formula & case & functional & remark & result \\
\hline
amorphous SiO$_{2}$ surface with an OH density of 4.1 nm⁻² & reaction O-H* + RuCp2 → O-Ru(C5H5)* + CpH (RuCp2 = bis(cyclopentadienyl)ruthenium) at a full inhibitor layer of (dimethylamino)trimethylsilane (bound by SiMe3(NMe2) + H* → SiC3H9* + C2H7N; 2.8 per nm²), 1.45 nm² cell, gas at 10 Pa & transition-state theory on r2SCAN+rVV10 & not checked against measurements; one patch of a glass that a learned potential made; the slab has a lower form; with estimated vibrations & log₁₀ of the net reaction rate per surface site (s⁻¹) at 150 °C, side reactions ignored -40.8; log₁₀ of the net reaction rate per surface site (s⁻¹) at 250 °C, side reactions ignored -33.1; log₁₀ of the net reaction rate per surface site (s⁻¹) at 350 °C, side reactions ignored -27.9 \\
gas-phase reaction Mo(MeCp)(CO)2(NO) + Si(NH2)4 → Mo(NH2)(CO)2(NO) + Si(NH2)3(cyclo[C(CH3)CHCHCHCH]) & second reactant: a molecular model of an amino group; surface modeled: silicon nitride & ωB97X-D3(BJ) & another of the model's groups binds in the highest saddle, which may lie too low & molar entropy of the transition structure for elementary step 2 of 2 on the singlet PES relative to the separated reactants (298 K, 1 bar) -206.3 J/(mol K); zero-point energy contribution to the transition-state enthalpy relative to the separated reactants (singlet pathway, step 2 of 2) 5.1 kJ mol⁻¹ \\
the gas-phase dissociative ionization e⁻ + thiophene → C4H3S⁺ (SMILES [c]1ccsc1) + H + 2 e⁻ & - & ωB97M-V//ωB97X-D3(BJ) & not checked against measurements; a ground state's spin is unsure & reaction threshold energy from thermochemistry at 0 K 13.53 eV \\
freestanding (001)-oriented monoclinic HfO$_{2}$ (P21/c) thin film with a thickness of 6 cation layers & with 4 H2O taken up on each face per 26 Å² cell & r2SCAN+rVV10 & not checked against measurements & average Bader charge on the cations of cation plane 1, counting inwards from the surface (mean of the two sides) 2.66 e; average Bader charge on the cations of cation plane 2, counting inwards from the surface (mean of the two sides) 2.65 e; average Bader charge on the cations of cation plane 3, counting inwards from the surface (mean of the two sides) 2.65 e \\
Hf$_{0.25}$Zr$_{0.75}$O$_{2}$ with the monoclinic P21/c structure and 3.12% cationic substitution by Ce & stress-free, one quasi-random Zr24Hf7CeO64 cell & DFT-PBEsol & not checked against measurements & energy relative to the polar o-phase (Pca2_1) -48.1 meV per formula unit \\
gas-phase dissociative ionization e⁻ + MeSO3H → CH3SO2⁺ + OH + 2 e⁻ & parent molecule: methanesulfonic acid & CCSD(T)//ωB97X-D3(BJ) & not checked against measurements & reaction threshold energy from thermochemistry at 0 K 12.51 eV \\
platinum (111) surface, bare before adsorption, with 3.7 × 10¹⁴ Cl atoms/cm² adsorbed & 0.80 nm² cell & r2SCAN+rVV10 & from a provisional projection; r2SCAN+rVV10's magnetism here may be an artefact & mean ICOHP of the intact Pt–Pt back bonds before modification, for surface Pt bonded to 1 Cl of the added atoms -1.08 eV; mean ICOHP of the intact Pt–Pt back bonds after modification, for surface Pt bonded to 1 added Cl -1.00 eV \\
SF$_{6}$ on NH$_{2}$/NH-covered amorphous Si$_{3}$N$_{4}$ (4.3 and 4.3 per nm², respectively) & coverage 0.86 per nm², intact & r2SCAN+rVV10 & one small patch, and a learned potential made the glass; the surface is metastable, as it has a lower form & closest nonbonded contact between adsorbate F and surface H 2.27 Å; largest change in S-F bond length on adsorption 0.009 Å \\
NbOI2-type monolayer of NbOBr2 at the transition state of uniform polarization reversal & doped by two symmetric gates, carriers at 300 K, atoms held fixed & DFT-PBEsol & not checked against measurements & electronic free energy relative to its polar form with 10×10¹³ holes per cm² 13.94 meV per 8-atom cell; electronic free energy relative to its polar form with 3×10¹³ holes per cm² 12.09 meV per 8-atom cell; electronic free energy relative to its polar form with 1×10¹³ holes per cm² 11.51 meV per 8-atom cell; electronic free energy relative to its polar form with no carriers 11.21 meV per 8-atom cell; electronic free energy relative to its polar form with 1×10¹³ electrons per cm² 8.87 meV per 8-atom cell; electronic free energy relative to its polar form with 3×10¹³ electrons per cm² 4.19 meV per 8-atom cell \\
CH$_{3}$O adsorbed on the N termination of epsilon-TaN(10-11) & - & optB88-vdW//rev-vdW-DF2 & the same calculation in rev-vdW-DF2 missed its lab check & formation energy taking CH$_{4}$(g), H$_{2}$O(g) and H$_{2}$(g) as reference states -1.28 eV \\
gas-phase ligand exchange between PtCl2(CO)2 and SiH2Cl2 to form PtHCl(CO)2 and SiHCl3 & - & PBE0-D3(BJ)//ωB97X-D3(BJ) & not checked against measurements & enthalpic barrier at 298 K from infinitely separated reactants along the singlet reaction path 93.5 kJ mol⁻¹ \\
gas-phase DEA reaction SiHFCl + e⁻ → SiHF⁻ + Cl & - & CCSD(T)//ωB97X-D3(BJ) & not checked against measurements & reaction threshold energy from thermochemistry at 0 K 2.64 eV \\
the Σ33 (714)[11-2] symmetric tilt grain boundary in CsCl-type IrAl & - & DFT (r2SCAN) & - & minimum Al-Al distance 2.61 Å; closest Al-Ir approach 2.40 Å; minimum Ir-Ir distance 2.61 Å \\
neutral O atom interacting with a neutral In atom in vacuum & lowest electronic state found, positive if the In end is positive & scalar-relativistic r2SCAN & - & permanent dipole moment (PDM) at R = 1.1 Å -1.49 D; permanent dipole moment (PDM) at R = 1.2 Å 0.02 D; permanent dipole moment (PDM) at R = 1.3 Å 1.12 D; permanent dipole moment (PDM) at R = 1.4 Å 1.97 D; permanent dipole moment (PDM) at R = 1.5 Å 2.63 D; permanent dipole moment (PDM) at R = 1.6 Å 3.14 D \\
4H-silicon carbide & Cd replacing Si, on the hexagonal site of Si, net spin 1 μB at charge -1 and 0 μB at charge -2 & hybrid DFT (HSE06) & - & (1-/2-) level relative to the valence band maximum 1.40 eV; (1-/2-) level's depth below the conduction band minimum 1.74 eV \\
reaction 7/3 AlH3(N(CH3)3)(g) + 1/4 [CuCl]4(g) → CuAl2(s) + 1/3 AlCl3(g) + 7/3 N(CH3)3(g) + 7/2 H2(g) & - & ωB97M-V with measured sublimation enthalpies and rev-vdW-DF2's formation energy of the solid & this method missed its lab check & enthalpy of reaction at 298 K -1.11 eV \\
pristine Ru(0001) & reaction C6H15O3Si* + H2O → Si(nPr)(OMe)3 + OH* at a full inhibitor layer of trimethoxy(propyl)silane (bound by Si(nPr)(OMe)3 → SiC6H15O3* + ½ H2; 1.9 per nm²), 1.57 nm² cell & RPBE//r2SCAN+rVV10 & r2SCAN+rVV10 missed its lab check on layers' densities and losses & E$_{a}$ from the adsorbed state 0.84 eV; TS energy relative to separated reactants 1.37 eV; reaction energy from the separated reactants to the adsorbed products -0.21 eV; ΔE$_{r}$ for non-interacting reactants going to non-interacting products -1.83 eV; ΔE$_{des}$ (gaseous product) -1.62 eV \\
interstitial F in amorphous In-Ga-Zn oxide (In:Ga:Zn = 1:1:4) & at a site where it rests at charge -1 as a fluoride ion, with F bonded to Zn at 2.06 Å, In at 2.16 Å, Zn at 2.48 Å, Fermi level at the conduction band minimum, against ½F2 & DD-PBE0 & a learned potential made the glass; not checked against measurements; one site in one model & formation energy at charge -1 -3.84 eV \\
amorphous La$_{2}$Si$_{2}$O$_{7}$ with one added Ru atom & Fermi level at mid-gap & r2SCAN+rVV10 on r2SCAN geometries & not checked against measurements; a learned potential made the glass & equilibrium charge state 2 e \\
low-density a-InGaZnO$_{4}$ (ρ = 5.24 g/cm³) & Ga atom (bonded to 4 O at 1.80 to 1.89 Å) (the lower in coupling of 2 such), defect-free, quenched sample 2 & HSE06 on r2SCAN geometries & such values missed their lab check; a learned potential made the glass; the sign means little, as η is near 1 & gallium-71 quadrupolar coupling C_Q -18.4 MHz \\
reaction Sc(CH3CH(CH2)CH3)I2* → Sc(CH3C(CH2)CH3)I2* + H* on Al/Sc-terminated Al3Sc(111) & - & r2SCAN+rVV10//rev-vdW-DF2 & the same calculation in rev-vdW-DF2 missed its lab check; the barrier may be too low, as DFT didn't follow the whole path & forward activation barrier from the adsorbed reactant 0.68 eV \\
bare Mo(110) surface & reaction MoCl4* → MoCl3* + Cl* (further dissociation; following MoCl5 → MoCl4* + Cl*; the grafted Mo is bonded to four Mo of the surface), 1.12 nm² cell & transition-state theory on RPBE//r2SCAN+rVV10 & not checked against measurements & base-10 logarithm of the barrier-crossing rate constant in s⁻¹ at 100 °C 9.6; base-10 logarithm of the barrier-crossing rate constant in s⁻¹ at 200 °C 10.2; base-10 logarithm of the barrier-crossing rate constant in s⁻¹ at 300 °C 10.6; base-10 logarithm of the barrier-crossing rate constant in s⁻¹ at 400 °C 10.9 \\
single-atom Zn adsorbate on the Cu(111) facet & - & RPBE//rev-vdW-DF2 & the same calculation in rev-vdW-DF2 missed its lab check & adsorbate binding energy (negative = attractive) -0.68 eV; formation energy relative to Zn(s) 0.05 eV \\
amorphous In-Ga-Zn oxide (In:Ga:Zn = 1:1:2) & Ga atom (bonded to 4 O; 3.77 Å from the defect) at an O vacancy (charge +2; the missing O was bonded to 1 In and 3 Zn; nearest metals Zn at 2.0 Å, Zn at 2.0 Å, Zn at 2.3 Å, In at 2.4 Å and In at 3.3 Å) & HSE06 on r2SCAN geometries & such values missed their lab check; a learned potential made the glass; includes a lasting rearrangement of the glass & gallium-71 quadrupolar coupling C_Q -3.1 MHz \\